Formula; Symmetry; System; Functional; Remark; Result
Cu₂ZnGeTe₄; I4̄2m, tetragonal; P(Ge), 1-in-4 replacement; r2SCAN; doubtful; substitution energy E_sub 1.2 eV
AgAuCl4; C2/c; sheet, 2 layers; optB88-vdW; -; electron effective mass 1.68 m_e